Computed values

Formula; Case; Theory; Remark; ⟨q_Bader⟩ after modification, surface Si coordinated by 1 added H [e]; Mean interatomic distance along intact Si–Si back bonds in the modified surface, for surface Si binding 1 added H [angstrom]
initially bare Si(100), with buckled dimers (p(2×2)), after adsorbing 6.8 HBr per nm²; 1.18 nm² cell; r2SCAN+rVV10; a rebuilt layer, which a real surface needn't reach; 0.74; 2.357